Simulation summary

crystal  space group  theory  remark  direct-transition absorption onset at α = 1 × 10⁴ cm⁻¹ [eV]  computed onset energy in excess of the band gap E_g [eV]  direct-transition absorption onset at α = 10 × 10⁴ cm⁻¹ [eV]  direct-transition absorption coefficient α(589 nm) [per μm]  η_max of an ideal 0.5 μm thick solar cell (direct transitions only) [%]
rubidium calcium lead chloride (Rb3CaPb2Cl9)  P-3m1, No. 164  r²SCAN+rVV10 shifted to the HSE06 gap  -  4.31  0.09  4.53  0.00  0.0
Eu1 I1 Na2 O6  P2_1/c, No. 14  r²SCAN shifted to the HSE06 gap  -  3.30  0.09  3.42  0.00  2.2
C20H17NO2  P1, No. 1  r²SCAN+rVV10 shifted to the HSE06 gap  -  3.32  0.04  3.34  0.00  2.1
Mn2Si2O7  C2/m  r²SCAN+U shifted to the HSE06 gap  -  3.58  0.11  3.99  0.00  0.9
Cs2 F4 Ge1  P2_1/m, No. 11  r²SCAN shifted to the HSE06 gap  -  5.90  0.06  5.91  0.00  0.0
Tm4(Te4O10)(SO4)4  P-1  r²SCAN shifted to the HSE06 gap  4f levels left out  5.30  0.11  5.45  0.00  0.0
Mg2MnWO6  R3  r²SCAN+U shifted to the HSE06 gap  -  3.29  0.05  3.45  0.00  2.2
F2 Na1 O2 U1  P2_1/c, No. 14  r²SCAN+U shifted to the HSE06 gap  -  4.10  0.17  5.23  0.00  0.0